Simulation summary

YLuBiSbO8 [C2] was studied in DFT (LDA) (remark: doubtful: it includes the strain energy of another functional's geometry), where its energy of mixing from YLuBi2O8 and YLuSb2O8 in the C2 structure equals 6.179 meV/atom.